Simulation summary

Formula, System, Theory, Remark, "Rh 3d5/2 binding energy (referenced to the Fermi level, calibrated to one measured line) [eV]", Rh 3d5/2 BE shift from the substrate signal [eV], Initial-state part of BE(Rh 3d5/2) − BE(substrate Rh 3d5/2) [eV], Core-hole screening contribution to the Rh 3d5/2 BE shift relative to the substrate signal [eV]
clean Rh(111), "surface Rh atom (bonded to H and 9 Rh; level with the adsorbate-free surface's top heavy atom; one of 2 alike) beside reacted AlHMe2 (split into C2H6Al (on Rh) and H (on Rh)), surface concentration Γ = 1.01 nm⁻²", r²SCAN ΔSCF on r²SCAN+rVV10 geometries, "its lab check passed, but had no case like this; other products may be lower", 306.81, -0.41, -0.46, 0.05